DFT results

crystal, symmetry, system, expt., method, remark, result
orthorhombic Cs3CuMnO4, "Cmcm, no. 63", -, -, r²SCAN, -, maximum site-projected spin moment 3.620 μ_B
tetragonal sodium tetrahydroborate, "P42/nmc, no. 137", -, "NaBH4 (Fm-3m): formation enthalpy -188.6 kJ/mol, or -0.3258 eV/atom (298 K)", AM05, -, enthalpy of formation -0.3 eV atom⁻¹
tetragonal PtPdSi, "I-4m2, no. 119", -, -, r²SCAN, -, enthalpy of formation -0.7 eV atom⁻¹
monoclinic Ta2TiCN2, "Pm, no. 6", -, -, r²SCAN, -, cell volume per atom 11 Å3/atom
monoclinic AlB3N2As2, "Cm, no. 8", -, -, GGA-PBEsol, -, enthalpy of formation -0.2 eV atom⁻¹
Cr, Im-3m, -, bulk modulus 160 GPa (298 K), revPBE, doubtful, bulk elastic modulus 249 GPa
monoclinic InGaAl8As10, "Cm, no. 8", "biaxial ε_∥ = -1%, (100) plane", -, GGA-PBE, -, unit cell dimension a 21.32 Å; unit cell dimension b 4.053 Å; c-axis length 11.42 Å; crystallographic density D_x 4.014 g/cm³; avg. NN distance r_NN 2.476 Å; shortest center-to-vertex distance in the As coordination polyhedron 2.452 Å
rhombohedral ordered FeSn0.25Si0.75, "R3, no. 146", +1% axial strain in the [0001] direction, -, GGA-PBE, -, cell volume per atom 13 Å3/atom
Nb6WC2N5, P3m1, "+1.5% biaxial strain in the (0001) plane, other dimensions held", -, PW91, doubtful: it includes the strain energy of another functional's geometry, strain energy per atom -7.996 meV/atom
hexagonal Eu2Re3Os, "P63/mmc, no. 194", -, -, PBE+U, -, maximum site-projected spin moment 6.630 μ_B
tetragonal Ru2CoSn, "P42/mmc, no. 131", -, -, SevenNet-l3i5 (machine-learned potential), -, cell volume per atom 15 Å3/atom
monoclinic TiTaW2N4, "P2/m, no. 10", pressurized to 2.5 GPa, -, GGA-PBE, -, unit cell dimension a 5.310 Å; unit cell dimension b 3.044 Å; c-axis length 5.326 Å; crystallographic density D_x 13.31 g/cm³; avg. NN distance r_NN 2.148 Å; average nearest-neighbor distance at the 6-coordinate W site 2.185 Å
TiSi3C4, P3m1, -, -, MACE-MPA-0 (machine-learned potential), -, enthalpy of formation -0.2 eV atom⁻¹
orthorhombic lutetium tantalate, "Cmmm, no. 65", -, -, SevenNet-l3i5 (machine-learned potential), -, G_H 81.30 GPa; E_VRH 212.8 GPa; Poisson's ratio from the Hill-averaged bulk and shear moduli 0.309; isotropic aggregate V_P 5.734 km/s; transverse elastic wave velocity in the polycrystal 3.017 km/s; Debye temperature Θ_D from the average sound velocity 427.0 K
monoclinic AgInCuSn, "Pm, no. 6", "biaxial ε_∥ = -1.2%, (001) plane", -, GGA-PBEsol, -, first-shell In bond distance (max.) 3.212 Å
vacancy-ordered double perovskite Cs2SnCl6, Fm-3m, -, -, GGA-PBEsol, doubtful, direction-averaged hole mass m_h (harmonic mean) 1.676 mₑ
tetragonal MoMnNi2, "P4/mmm, no. 123", -, -, SevenNet-0 (machine-learned potential), not the ground state; doubtful: it relaxed to a cell whose proportions differ from the given one's by over 8%, enthalpy of formation -0.1 eV atom⁻¹
monoclinic Na5InS4, "P21/m, no. 11", "+1.5% biaxial strain in (010), no Poisson relaxation", -, GGA-PBEsol, -, effective mass of electrons 0.26 mₑ
hexagonal SrLaCu10, "P6/mmm, no. 191", -, -, SevenNet-0 (machine-learned potential), -, lowest optical-branch frequency at the BZ center (negative for an imaginary mode) 57.37 cm⁻¹
rhombohedral BeCd3Hg3S7, "R3m, no. 160", -, -, GGA-PBE, -, enthalpy of formation -0.5 eV atom⁻¹
cubic ordered Sn0.375Si0.625, "P-43m, no. 215", -, -, DFT-LDA, -, elastic stiffness c44 54.34 GPa; Poisson's ratio from the Hill-averaged bulk and shear moduli 0.243; empirically estimated Vickers hardness 6.635 GPa; isotropic aggregate V_P 5.572 km/s; transverse elastic wave velocity in the polycrystal 3.246 km/s; Debye temperature Θ_D from the average sound velocity 368.0 K
β-platinum(IV) oxide, "Pnnm, no. 58", "biaxial ε_∥ = +1.2%, (001) plane", -, GGA-PBE, -, cell volume per atom 11 Å3/atom
triclinic ordered PbS0.5Se0.5, "P-1, no. 2", -, -, PET-OMAD-S (machine-learned potential), -, enthalpy of formation -0.5 eV atom⁻¹
monoclinic ordered Ge0.9375Si0.0625, "Pm, no. 6", -4.5% axial strain in the [010] direction, -, HSEsol, -, calculated band gap 0.2 eV